Calculated properties

KICl [#1] was studied in DFT (r2SCAN), where its average volume per atom equals 41.0 Å^3/atom.
LaMg4Ge3 [#123] was studied in PET-OMAD-S (machine-learned potential), where its heat of formation equals -0.42 eV atom⁻¹.